HISS gives substitutional carbon on the oxygen site (C_O) in monoclinic HfO₂ [P2₁/c] (O sublattice position coordinated by 3 Hf atoms, mean separation 2.08 Å, total spin magnetization 0 μB (charge state +2), 1 μB (charge state +1), metastable state of the +2 defect) (remark: one charge is never the lowest (negative U); the spin is unsure; a lower electronic state was found) a ΔQ (+2/+1) of 2.59 amu^½ Å and a ΔR_max between charge states +2 and +1 of 0.17 Å.

HISS predicts that the antimony–vacancy pair (E center) (Sb_Si–V_Si) in Si (N↑ − N↓ equivalent to 0 μB at q = +1 and 1 μB at q = 0) (remark: the spin is unsure) has a ΔQ (+1/0) of 1.71 amu^½ Å and a ΔR_max between charge states +1 and 0 of 0.23 Å.